First-principles data

Calculations on Bi$_2$NiO$_6$ in P4$_2$/mnm (temperature: 300) with Boltzmann equation in the hybrid HSE06 yield a HSE06 mean relative line width of the phonon modes at 300 K from the Peierls-Boltzmann equation of 1.24 % and a fractional contribution of the wave-like channel to κ$_{ph}$ at T = 300 K (BTE, HSE06 force constants) of 2.32 %.
Calculations on Mn$_3$Co$_3$Ga$_2$ in P-4m2 with DFT-r2SCAN yield a D$_{calc}$ of 8.24 g/cm³, an energy above the convex hull of competing phases of 3 meV/atom, a cohesive energy per atom of 3.93 eV per atom and a N(E$_F$) of 0.28 per eV per atom.
With DFT-r2SCAN, we obtain for rhombohedral RbTbTe2 in R-3m, rhombohedral (remark: 4f moments left out) a net spin moment of 0.00 Bohr magnetons per atom.
Calculations on Ca$_4$Ru$_6$O$_{19}$ in I23 with r2SCAN with the gap of HSE06, with independent particles yield a k (film, λ = 248 nm) of 0.96 and an index of refraction of the film at 248 nm of 1.96.
Calculations on LuV2O6 in P-1 with r2SCAN+U yield a minimum optical vibrational frequency of 80 cm-1.
With DD-RSH-CAM, we obtain for CaNdYBeO5 in Pna21 (remark: 4f levels left out) a theoretical DD-RSH-CAM E$_g$(min. direct) − E$_g$(fundamental) of 0.00 eV.
Calculations on MgHf$_2$O$_5$ in Cmcm with DFT-r2SCAN yield a D$_{calc}$ of 7.23 g/cm³, an energy above the convex hull of competing phases of 42 meV/atom and a cohesive energy per atom of 7.13 eV per atom.
Calculations on Ti$_3$VMo(010) surface in P2$_1$/m with DFT-r2SCAN yield a surface energy σ of 2.18 J m-2.
Calculations on Lu$_2$Te$_3$(010) surface in Fddd with DFT-r2SCAN yield a surface energy σ of 0.40 J m-2.
With DFT-r2SCAN, we obtain for ThGe2 in Cmcm (no spin) a mean atomic volume of 23.6 Å3/atom.
Calculations on SrCa(O$_2$)$_2$ in P4/mmm with DFT-r2SCAN yield an enthalpy of formation of -2.06 eV per atom.
Calculations on Tl$_2$SeBr$_2$Cl$_4$ in I4/m with HSEsol yield an enthalpy of formation of -0.63 eV per atom.